DFT-LDA run on Al5As2GaP4 [Cm] finished: V/N = 20.7 A^3/atom
r2SCAN meta-GGA run on PbTi5 [Cmmm] finished: V/N = 18.3 A^3/atom
HSE06 hybrid DFT run on Cl6CsV [R-3m] finished: V/N = 32.2 A^3/atom
DFT (PBEsol) run on Al4Ni2PtW [R3m], under uniaxial strain of +0.75% in the [11-20] direction finished: V/N = 13.3 A^3/atom
DFT (PBEsol) run on Al4Cu3Ir [Cmmm] finished: V/N = 13.0 A^3/atom
r2SCAN meta-GGA run on AlAu2Pd2 [I4/mmm] finished: V/N = 15.6 A^3/atom
PET-OMat-S (machine-learned potential) run on ordered Sn0.5Ge0.5Se [R-3m], under uniaxial strain of +1% in the [11-20] direction finished: V/N = 25.3 A^3/atom
DFT (PBEsol) run on Al4Co5Cu [P4/mmm], at 10 GPa finished: V/N = 10.7 A^3/atom